Simulation summary

Compound	Case	Method	Remark	Activation barrier (from the adsorbed state) [eV]	Transition-state energy (relative to the separated reactants) [eV]
non-crystalline SiO$_2$ with 4.1 surface OH groups per square nanometer	reaction O-H* + Si(OH)(OtBu)3 → O-Si(OH)(OtBu)2* + tBuOH (Si(OH)(OtBu)3 = tris(tert-butoxy)(hydroxy)silane), slab cell with a surface area of 1.45 nm²	r2SCAN+rVV10	this method missed its lab check on barriers; one patch of a glass that a learned potential made; the slab has a lower form	1.35	-0.19